| Formula | Space group | Method | Mg RMS displacement per axis at 298 K [Å] | Ni RMS displacement per axis at 298 K [Å] | Co RMS displacement per axis at 298 K [Å] | O RMS displacement per axis at 298 K [Å] |
|---|---|---|---|---|---|---|
| orthorhombic Mg$_{14}$NiCoO$_{16}$ | #47 | r2SCAN+U | 0.063 | 0.058 | 0.059 | 0.063 |